{"compound": "FeNi3Pd6", "space_group": "P2_1/m, #11", "method": "DFT-r2SCAN", "Fe 3d contribution to N(E_F) in states per eV per Fe atom": 0.76, "Ni 3d contribution to N(E_F) in states per eV per Ni atom": 0.96, "Pd 4d contribution to N(E_F) in states per eV per Pd atom": 0.42}
{"compound": "ScAu2", "space_group": "I4/mmm", "method": "DFT-r2SCAN", "Sc 3d contribution to N(E_F) in states per eV per Sc atom": 0.48, "Au 5d contribution to N(E_F) in states per eV per Au atom": 0.028}
{"compound": "Ca8GaAl2", "space_group": "C2/m, #12", "method": "DFT-r2SCAN", "Ca 3d contribution to N(E_F) in states per eV per Ca atom": 0.25, "Ga 4s contribution to N(E_F) in states per eV per Ga atom": 0.006, "Ga 4p contribution to N(E_F) in states per eV per Ga atom": 0.14, "Al 3p contribution to N(E_F) in states per eV per Al atom": 0.14}
{"compound": "Fe7B3", "space_group": "P63mc", "method": "DFT-r2SCAN", "Fe 3d contribution to N(E_F) in states per eV per Fe atom": 0.39, "B 2p contribution to N(E_F) in states per eV per B atom": 0.15}
{"compound": "Mn3As", "space_group": "Cmcm, #63", "method": "DFT-r2SCAN", "Mn 3d contribution to N(E_F) in states per eV per Mn atom": 0.62, "As 4s contribution to N(E_F) in states per eV per As atom": 0.005, "As 4p contribution to N(E_F) in states per eV per As atom": 0.065}
{"compound": "TiNiP2", "space_group": "Pnma, #62", "method": "DFT-r2SCAN", "Ti 3d contribution to N(E_F) in states per eV per Ti atom": 0.70, "Ni 3d contribution to N(E_F) in states per eV per Ni atom": 0.41, "P 3p contribution to N(E_F) in states per eV per P atom": 0.21}
{"compound": "Bi2CrO6", "space_group": "P42/mnm", "method": "DFT-r2SCAN", "Bi 6s contribution to N(E_F) in states per eV per Bi atom": 0.12, "Bi 6p contribution to N(E_F) in states per eV per Bi atom": 0.008, "Cr 3d contribution to N(E_F) in states per eV per Cr atom": 0.12, "O 2p contribution to N(E_F) in states per eV per O atom": 0.091}
{"compound": "Ba2AuIn3Sn4", "space_group": "P-4m2, #115", "method": "DFT-r2SCAN", "Ba 5d contribution to N(E_F) in states per eV per Ba atom": 0.23, "Au 5d contribution to N(E_F) in states per eV per Au atom": 0.068, "In 5s contribution to N(E_F) in states per eV per In atom": 0.079, "In 5p contribution to N(E_F) in states per eV per In atom": 0.19, "Sn 5s contribution to N(E_F) in states per eV per Sn atom": 0.059, "Sn 5p contribution to N(E_F) in states per eV per Sn atom": 0.34}